Computed values

TiV19O20 in P-1 / r2SCAN+U / net magnetic moment 0.0 μB per atom
Sn2Ga4Cu3Ni8Ge2 in R-3m, no. 166 / r²SCAN / net magnetic moment 0.0 μB per atom
Rh3In5GaTe in Fmm2 / r²SCAN / net magnetic moment 0.0 μB per atom
Hf3O5(TeO3) in P-3 / r²SCAN / net magnetic moment 0.0 μB per atom
Mo9Ni5O32 in P2, no. 3 / r2SCAN+U+rVV10 / net magnetic moment 0.0 μB per atom
V2PtMgO8 in C2/m, no. 12 / r2SCAN+U / net magnetic moment 0.0 μB per atom
Au6Hf11N6 in Pmmn, no. 59 / r²SCAN / net magnetic moment 0.0 μB per atom
GeAs2Te4 in P4_2/m, no. 84 / r2SCAN+rVV10 / net magnetic moment 0.0 μB per atom
Co16CP15 in Cm / PBEsol / net magnetic moment 0.0 μB per atom
Hf4Ca3SrO12 in Pm, no. 6 / r²SCAN / net magnetic moment 0.0 μB per atom
Sc4Ge3 in I-43d / r2SCAN+rVV10 / net magnetic moment 0.0 μB per atom
ZnV4Sb2 in I4/mcm, no. 140 / r2SCAN+rVV10 / net magnetic moment 0.0 μB per atom
Mn11Sb2O14 in R-3m, no. 166 / r2SCAN+U / net magnetic moment 0.0 μB per atom
LaNiAl in P-62m / r²SCAN / net magnetic moment 0.0 μB per atom
HfLa2N2S2 in I4_1/acd, no. 142 / r²SCAN / net magnetic moment 0.0 μB per atom
Mo3AgO10 in Pnna, no. 52 / r2SCAN+U (remark: the magnetic order is undecided) / net magnetic moment 0.1 μB per atom
TaCu2CsS4 in C2/m, no. 12 / HSE06 / net magnetic moment 0.0 μB per atom
ordered SnSe0.75S0.25 in Pm, no. 6 / r2SCAN+rVV10 / net magnetic moment 0.0 μB per atom
K2ZnSb(SH)S3 in P-1 / r²SCAN / net magnetic moment 0.0 μB per atom
HfCe3O8 in C2/c, no. 15 / r²SCAN / net magnetic moment 0.0 μB per atom
monoclinic indium germanate / r2SCAN+rVV10 / net magnetic moment 0.0 μB per atom
Sn3CdAg2Se2S6 in R-3m, no. 166 / r2SCAN+rVV10 / net magnetic moment 0.0 μB per atom
copper(I) tetrabromoaluminate in P-42c, no. 112 / r2SCAN+rVV10 / net magnetic moment 0.0 μB per atom
Cr4C3N in P-6m2, no. 187 / r²SCAN / net magnetic moment 0.0 μB per atom
GaSc2YSrSiS2 in Pmmn, no. 59 / r²SCAN / net magnetic moment 0.0 μB per atom
AlFe2Mn2WVSi in P-4m2, no. 115 / r²SCAN / net magnetic moment 0.0 μB per atom
NiMgLa4 in F-43m, no. 216 / r²SCAN / net magnetic moment 0.0 μB per atom
CuLuI4 in P-3, no. 147 / HSE06 / net magnetic moment 0.0 μB per atom
ScCoSi in P-62m / r²SCAN (remark: the magnetic order is undecided) / net magnetic moment 0.1 μB per atom
NaGeS2 in P-1, no. 2 / r²SCAN / net magnetic moment 0.0 μB per atom
Al2Zn6Cd3S11 in P31m, no. 157 / r2SCAN+rVV10 / net magnetic moment 0.0 μB per atom
BiYO in P4/nmm, no. 129 / r2SCAN+rVV10 / net magnetic moment 0.0 μB per atom